Computed values

Q: What does CCSD(T)//ωB97X-D3(BJ) give for AlCl3 + SiH(CH3)3 → AlHCl2 + SiCl(CH3)3 (gas-phase ligand exchange) (remark: not checked against measurements)?
A: The reaction enthalpy at 298 K is 34.1 kJ/mol.

Q: What does PW6B95-D3(BJ)//ωB97X-D3(BJ) give for gas-phase H2O activation by Co(CO)3 through oxidative addition to yield CoH(OH)(CO)3 (remark: the same calculation in ωB97M-V missed its lab check on transition metals' reaction enthalpies)?
A: The reaction enthalpy at 298 K is 47.1 kJ/mol.

Q: What does ωB97M-V//PBE0-D3(BJ) give for the gas-phase reaction P(iBu)3 → PH(iBu)2 + Me2C=CH2 (remark: not checked against measurements)?
A: The reaction enthalpy at 298 K is 96.9 kJ/mol, the Gibbs energy of reaction at 298 K and 1 bar is 41 kJ/mol, the Gibbs energy of reaction at 500 K and 1 bar is 0.0 kJ/mol and the Gibbs energy of reaction at 700 K and 1 bar is -41 kJ/mol.

Task: estimate the r2SCAN-D4//PBE0-D3(BJ) result for the gas-phase reaction SiBrCl3 → SiBrCl2 + Cl (remark: not checked against measurements).
Answer: reaction enthalpy at 298 K 435.5 kJ/mol

Task: estimate the PW6B95-D3(BJ)//ωB97X-D3(BJ) result for the gas-phase protolysis Ru(EtCp)(dmpd) + CH3OH → Ru(CH3O)(EtCp) + Hdmpd (Hdmpd: 2,4-dimethyl-1,3-pentadiene, dmpd: 2,4-dimethylpentadienyl) (remark: the same calculation in ωB97M-V missed its lab check on transition metals' reaction enthalpies).
Answer: reaction enthalpy at 298 K 166.4 kJ/mol

Task: estimate the r2SCAN+rVV10//PBE0-D3(BJ) result for the gas-phase reaction WH2Cp2 → WH2Cp + Cp (remark: not checked against measurements; a ground state's spin is unsure).
Answer: reaction enthalpy at 298 K 517.5 kJ/mol

Task: estimate the ωB97M-V//PBE0-D3(BJ) in PySCF result for the gas-phase reaction SiHCl3 → SiCl2 + HCl (remark: not checked against measurements).
Answer: reaction enthalpy at 298 K 223.2 kJ/mol

Task: estimate the ωB97M-V//PBE0-D3(BJ) result for the gas-phase reaction Rh(MeCp)(chd) → Rh(cyclo[CH2CHCHCHCHCH]) + cyclo[C(CH3)CHCH2CHCH] (chd: 1,3-cyclohexadiene) (remark: not checked against measurements; a ground state's spin is unsure).
Answer: reaction enthalpy at 298 K 343.4 kJ/mol